Calculated properties

[r2SCAN+rVV10] free-standing HfO2 slab (parent phase: monoclinic P21/c, orientation: (-111), cation layers: 5), 2 H2O adsorbed on each surface per 44 Å² cell (remark: not checked against measurements; sensitive to the arrangement of H; the k-mesh can miss a band edge): ionisation energy (mean of both faces) = 6.52 eV, electron affinity (mean of both faces) = 1.88 eV, calculated band gap (counting any surface states) = 4.64 eV
[HSE06 on r2SCAN+rVV10 geometries] freestanding AlN thin film with (0001) orientation and 3 cation layers derived from the wurtzite structure (P63mc), 2×2 surface unit cell (33 Å²) with 3 each of OH⁻ and H⁺ adsorbed on the positive and negative sides, respectively (remark: not checked against measurements; sensitive to the arrangement of H; the k-mesh can miss a band edge): ionisation energy (polarization's positive face) = 5.64 eV, ionisation energy (polarization's negative face) = 4.80 eV, electron affinity (polarization's positive face) = 1.72 eV, electron affinity (polarization's negative face) = 0.87 eV, calculated band gap (counting any surface states) = 3.92 eV